Simulation summary

[r2SCAN] In2GeSiO7 (C2/m), C2/m order with 100% unlike pairs: total energy with respect to the Cm-ordered phase = 0.560 meV/atom
[RPBE] Al1 Ga1 In1 Sb3 (No. 1), ordered P1 structure with 62% unlike-atom pairs (remark: doubtful: it includes the strain energy of another functional's geometry): total energy with respect to the Cm-ordered phase = 0.533 meV/atom
[PBEsol] Cd3 S4 Zn1 (No. 6), ordered P1 structure with 42% unlike-atom pairs: total energy with respect to the Cm-ordered phase = -2.897 meV/atom
[GFN1-xTB (tight binding)] C1 N1 Ti2 (No. 12): total energy with respect to the Cm-ordered phase = 1.712 meV/atom
[LDA] Al1 As2 Ga1 (No. 8): total energy with respect to the Cm-ordered phase = -0.386 meV/atom
[PET-OMAD-S (machine-learned potential)] SnGeBi2Te5 (P1), P1 order with 44% unlike pairs: total energy with respect to the Cm-ordered phase = -0.239 meV/atom
[LDA] W2Se3S (R3m) (remark: doubtful: it includes the strain energy of another functional's geometry): total energy with respect to the Cm-ordered phase = 0.117 meV/atom
[r2SCAN] Hf1 N2 Nb1 (No. 12), R-3m ordered phase (remark: doubtful): total energy with respect to the Cm-ordered phase = 0.105 meV/atom
[GFN1-xTB (tight binding)] As1 In5 N1 P3 (No. 9), ordered Cc structure with 42% unlike-atom pairs: total energy with respect to the Cm-ordered phase = -8.429 meV/atom
[PBEsol0] Ge2 Sb2 Te5 (No. 1), ordered P1 structure with 44% unlike-atom pairs (remark: doubtful: it includes the strain energy of another functional's geometry): total energy with respect to the Cm-ordered phase = -3.435 meV/atom
[rSCAN] Al2 As1 P1 (No. 9) (remark: doubtful: it includes the strain energy of another functional's geometry): total energy with respect to the Cm-ordered phase = 0.001 meV/atom
[WC] Cd1 O4 Zn3 (No. 8), ordered P1 structure with 46% unlike-atom pairs: total energy with respect to the Cm-ordered phase = -10.06 meV/atom